Calculated properties

Calculations on La2Ir2Si2C (C2/m) with r2SCAN yield a mean interband ε2 from 800 to 2500 nm of 20.
With r2SCAN, we obtain for orthorhombic Sc5SbSe4 (Immm) a mean interband ε2 from 800 to 2500 nm of 6.4.
With r2SCAN, we obtain for Pt3Zn2 (P4/mmm) a mean interband ε2 from 800 to 2500 nm of 38.
Calculations on ScMg2Ag3 (P4/mmm) with r2SCAN yield a mean interband ε2 from 800 to 2500 nm of 29.
With r2SCAN, we obtain for orthorhombic Ir2BaSi2 (Fddd) a mean interband ε2 from 800 to 2500 nm of 25.
With r2SCAN, we obtain for orthorhombic InRh5Sc2 (Pbam) a mean interband ε2 from 800 to 2500 nm of 47.
Calculations on rammelsbergite (NiAs2) (Pnnm) with r2SCAN yield a mean interband ε2 from 800 to 2500 nm of 23.
With r2SCAN, we obtain for orthorhombic MnGdB4 (Pbam) a mean interband ε2 from 800 to 2500 nm of 24.
Calculations on tetragonal Pt2Zr2Ca (I4/mmm) with r2SCAN yield a mean interband ε2 from 800 to 2500 nm of 28.
Calculations on tetragonal Au3AgCu2 (P4/mmm) with r2SCAN yield a mean interband ε2 from 800 to 2500 nm of 9.4.
Calculations on La2PdGa12 (P4/nbm) with r2SCAN yield a mean interband ε2 from 800 to 2500 nm of 47.
Calculations on Ca2AgAu6 (P-3m1) with r2SCAN yield a mean interband ε2 from 800 to 2500 nm of 39.